{"compound": "gaseous InEt3", "system": "name: triethylindium", "method": "ωB97X-D3(BJ)", "indium–carbon distance (centre to ligand) [Å]": 2.160, "C-In-C bond angle [degrees]": 120}
{"compound": "insertion channel of the gas-phase SiCl₂ + In(CH₃)₃ reaction leading to In(SiCl₂CH₃)(CH₃)₂", "method": "ωB97X-D3(BJ)", "r(In···C) in the product (cleaved bond) [Å]": 3.87, "In-C Mayer BO (cleaved bond, product)": 0.00, "length of the new indium–silicon bond in the reaction product [Å]": 2.55, "MBO of the newly formed In–Si bond in the product": 0.85, "length of the new silicon–carbon bond in the reaction product [Å]": 1.86, "MBO of the newly formed Si–C bond in the product": 1.15}
{"compound": "gaseous InMe3(thf)", "system": "name: trimethyl(tetrahydrofuran)indium", "method": "ωB97X-D3(BJ)", "indium–carbon distance (centre to ligand) [Å]": 2.160, "In–O distance [Å]": 2.388, "narrowest C–In–C angle [degrees]": 118, "θ_max(C–In–C) [degrees]": 120, "smallest ∠(C–In–O) [degrees]": 94, "widest angle at indium between In–C and In–O bonds [degrees]": 96}
{"compound": "gaseous InMe3(SMe2)", "system": "name: (dimethyl sulfide)trimethylindium", "method": "ωB97X-D3(BJ)", "indium–carbon distance (centre to ligand) [Å]": 2.167, "In–S distance [Å]": 2.718, "narrowest C–In–C angle [degrees]": 118, "θ_max(C–In–C) [degrees]": 121, "smallest ∠(C–In–S) [degrees]": 95, "widest angle at indium between In–C and In–S bonds [degrees]": 97}